First-principles data

Q: What does MACE-MPA-0 (machine-learned potential) give for Al4Cu2NiPt (space group Pmmm, #47) ((001)-plane biaxial strain: -2%) (remark: doubtful: it relaxed to a cell whose proportions differ from the given one's by over 8%)?
A: The energy relative to the unstrained cell is 3.628 meV/atom and the mean in-plane stress, positive in tension is -1.965 GPa.

Task: estimate the DFT-PBEsol result for GaScO3 (space group R3c, #161) ((0001) plane strained biaxially by +2%, remaining dimensions unchanged).
Answer: energy relative to the unstrained cell 12.65 meV/atom and mean in-plane stress, positive in tension 8.978 GPa

Q: What does PET-MAD-S 1.6 (machine-learned potential) give for a two-dimensional structure of In6Se5S (both in-plane lattice constants changed by -2.4%)?
A: The energy relative to the unstrained cell is 9.699 meV/atom and the mean in-plane stress, positive in tension is -1.981 N/m.

Q: What does PBE+D3 give for SrSbP (space group P4/nmm, #129) ((001)-plane biaxial strain: +0.8%)?
A: The energy relative to the unstrained cell is 1.407 meV/atom and the mean in-plane stress, positive in tension is 0.914 GPa.

Q: What does PET-OMat-S (machine-learned potential) give for V2CrInO8 (space group C2/m, #12) ((001)-plane biaxial strain: -3%)?
A: The energy relative to the unstrained cell is 13.40 meV/atom and the mean in-plane stress, positive in tension is -5.380 GPa.

Q: What does DFT-PBEsol give for Nb2TaK3O9 (space group Amm2, #38) ((100)-plane biaxial strain: +4.5%)?
A: The energy relative to the unstrained cell is 27.33 meV/atom and the mean in-plane stress, positive in tension is 6.100 GPa.

Q: What does DFT-PBE give for In3Sc2YN6 (space group Cm, #8) ((001)-plane biaxial strain: -2.4%)?
A: The energy relative to the unstrained cell is 14.20 meV/atom and the mean in-plane stress, positive in tension is -7.845 GPa.

Q: What does PET-OMat-S+D3(BJ) (machine-learned potential) give for γ-GaSe (space group R3m, #160) ((0001)-plane biaxial strain: +1.5%)?
A: The energy relative to the unstrained cell is 3.636 meV/atom and the mean in-plane stress, positive in tension is 1.557 GPa.

Task: estimate the PET-MAD-S 1.6 (machine-learned potential) result for ordered In0.5GaAl0.5Se3 (space group R3, #146) (-1% uniaxial strain parallel to [0001]).
Answer: energy relative to the unstrained cell 0.702 meV/atom and uniaxial stress, positive in tension -0.980 GPa

Task: estimate the SevenNet-l3i5 (machine-learned potential) result for PdCu3N (space group Pm-3m, #221) ((110)-plane biaxial strain: +1.5%).
Answer: energy relative to the unstrained cell 3.193 meV/atom and mean in-plane stress, positive in tension 2.937 GPa

Q: What does PET-OMat-S+D3(BJ) (machine-learned potential) give for KSrHfBiO6 (space group F-43m) (+0.75% biaxial strain in the (111) plane)?
A: The energy relative to the unstrained cell is 1.276 meV/atom and the mean in-plane stress, positive in tension is 1.872 GPa.

Q: What does DFT-PBEsol give for cubic perovskite RbZnF3 (space group Pm-3m) (-1% biaxial strain in the (110) plane)?
A: The energy relative to the unstrained cell is 1.489 meV/atom.